Crystal & Space group & System & Method & Remark & Formation energy E_f [eV] \\
\hline
SnV2O6 & P-31m & Sn_i⁰ defect, 27-atom host supercell, chemical potentials taken from the elemental phases & DFT (PBEsol) & doubtful & 4.87 \\
BiCd2YO6 & R3 & O_i⁰ defect, 30-atom host supercell, chemical potentials taken from the elemental phases & DFT-LDA & doubtful: it includes the strain energy of another functional's geometry & 0.80 \\
Ir2La5O12 & C2/m & V_La⁰ defect (site 3 of 3), 38-atom host supercell, chemical potentials taken from the elemental phases & HSE06 hybrid DFT & doubtful: it includes the strain energy of another functional's geometry & 11.93 \\
ZrLaBa2O6 & C2/m & V_O⁰ defect (4-fold site), 30-atom host supercell, chemical potentials taken from the elemental phases & MACE-MPA-0 (machine-learned potential) & - & -0.90 \\